We ran r2SCAN meta-GGA on Mg2Pt2SnSi (space group P21/m) and found that its density is 9.09 g/cm³, its energy above competing phases is 47 meV/atom, its cohesive energy is 4.50 eV/atom and its states at Fermi level is 0.29 per eV per atom.